V$_9$Mn$_8$Fe$_2$ intermetallic [#139], (1 1 6) face
functional: DFT-r2SCAN
surface energy: 2.51 J/m²

lithium aluminum oxide Li$_{12}$Al$_{13}$O$_{26}$ [#148], element: O, hole: whole
functional: r2SCAN, with a whole hole
first inflection of the O K edge with a whole hole: 536.5 eV
first peak of the O K edge with a whole hole: 537.8 eV
cross-section at the first peak of the O K edge with a whole hole: 1.707 Mb
tallest peak of the O K edge with a whole hole: 537.8 eV

calcium vanadium oxide Ca$_5$V$_3$O$_{13}$ [#147]
functional: r2SCAN+U
shear modulus: 26 GPa
Young's modulus: 68 GPa

NaSi3As3 [P63/m]
functional: r2SCAN+rVV10
net moment: 0.00 μB per atom

Zr$_2$CrAl$_3$ intermetallic [#166], (21$\bar{3}$1) face
functional: DFT-r2SCAN
work function: 3.80 eV

Ba5Ru2O9I2 [P63/mmc]
functional: r2SCAN+rVV10
shear modulus: 24 GPa
Young's modulus: 62 GPa

SrCu2O2 [C2/m]
functional: DFT-r2SCAN
density: 4.94 g/cm³
energy above competing phases: 102 meV/atom
cohesive energy: 4.50 eV/atom
lab value: SrCu2O2 (I41/amd): density 5.54 g/cm³ (single crystal, X-ray density, X-ray diffraction)

CsNa$_2$Ti$_{30}$Mo$_6$N$_{39}$ [#147]
functional: DFT-r2SCAN
net moment: 0.00 μB per atom

SrCdO2 [No. 166]
functional: HSE06 with spin-orbit coupling where it matters, over all directions
mean electron mass: 0.30 electron masses

Hf$_2$Pd$_4$Pt$_9$ intermetallic [#87]
functional: DFT-r2SCAN
energy of formation: -0.56 eV per atom

Sr2ZnO3 [Immm]
functional: r2SCAN+U
density: 5.35 g/cm³
energy above competing phases: 90 meV/atom

palladium indium boride Pd$_8$InB [#156], (10$\bar{1}$0) face
functional: DFT-PBEsol
surface energy: 1.72 J/m²

copper beryllium oxide Cu$_2$Be$_3$O$_5$ [#119], (1 0 1) face
functional: r2SCAN+U
remark: may be polar
surface energy: 1.38 J/m²

orthorhombic ferric molybdate, (1 0 0) face, slab: large
functional: the study of adsorption in HSE06 (starting from r2SCAN's structures)
adsorption energy of Cl by HSE06: 2.27 eV
adsorption energy of F by HSE06: 2.64 eV
adsorption energy of Cl less that of F by HSE06: -0.37 eV

Cu2Se [P-1]
functional: DFT-r2SCAN
density: 6.88 g/cm³
energy above competing phases: 40 meV/atom
cohesive energy: 3.56 eV/atom
lab value: Cu2Se (berzelianite, Fm-3m): density 6.835 g/cm³ (X-ray); Cu2Se (phase not stated): cohesive energy 3.34 eV per atom (heats of formation)

NbGe2 [Pnma]
functional: DFT (LDA)
energy of formation: -0.33 eV per atom
lab value: NbGe2 (hexagonal, P6222): formation enthalpy -87.1 kJ/mol (298 K, derived from disproportionation temperature and thermodynamic data)